DFT results

Crystal & Space group & Method & Length of lattice vector a [Å] & Length of lattice vector c [Å] & Mass density [g/cm3] & Average nearest-neighbor distance [Å] \\
\hline
Hf$_{2}$Si$_{3}$C$_{5}$ & R3m & DFT-PBEsol & 3.241 & 40.90 & 6.712 & 1.959 \\